lithium hafnium nitride (LiHf₃N₄) (I4/mmm, No. 139) by G0W0 from r2SCAN → G0W0 electron lifetime at 2 eV 6.8 fs, G0W0 electron inelastic scattering length at 2 eV 5.8 nm, G0W0 electron inelastic scattering length at 5 eV 1.17 nm, inelastic lifetime τ of 2 eV holes in the G0W0 approximation 31.2 fs, inelastic mean free path (IMFP) of 2 eV holes from G₀W₀ 9.5 nm